O₈SiTi₃ (C2/m), (001) in-plane biaxial strain of +1% | DFT (PBEsol) | total energy per atom referenced to zero strain: 2.024 meV per atom | avg. in-plane stress (+ = tension): 3.579 GPa
MoWS4, sheet, +3% biaxial strain in its plane | PET-MAD-S 1.6+D3(BJ) (machine-learned potential) (remark: without LO-TO splitting) | highest-frequency Γ mode without LO–TO splitting: 411 cm-1
IrPdPt₂Si₄ (Pm) | DFT (PBE) | lattice constant a: 5.558 Å | b-axis lattice constant: 3.584 Å | c lattice constant: 6.037 Å | ρ: 11.06 g/cm3 | mean NN distance: 2.426 Å | cell angle beta (conventional cell): 90.41 degrees
Co₆MoW (P6̄m2), +1.5% strain applied along the [112̄0] axis | SevenNet-0 (machine-learned potential) | total energy per atom referenced to zero strain: 1.625 meV per atom | uniaxial normal stress (compression negative): 2.903 GPa